crystal  space group  case  theory  remark  b-axis lattice thermal conductivity at room temperature (BTE, r2SCAN) with the atomic mass of one element changed [W/m·K]  κ_L along c at room temperature (r2SCAN BTE, mass of one atomic species changed) [W/m·K]
orthorhombic Y3Gd5O12  I212121  temperature: 300, mass of: Y, mass: 157.2  Boltzmann equation in r2SCAN, with Y's mass set to 157.2  without scattering by spins  10.92  10.81
orthorhombic AlSm2S  Cmcm  temperature: 300, mass of: Al, mass: 80.0  Boltzmann equation in r2SCAN, with Al's mass set to 80  without scattering by electrons; metallic, and in good metals electrons carry most of the heat; the lattice part leaves out scattering by electrons, so may be too high  3.47  7.09
Mn2In2O7  Fd-3m  temperature: 300, mass of: In, mass: 29.0  Boltzmann equation in r2SCAN, with In's mass set to 29  without scattering by spins  4.80  4.80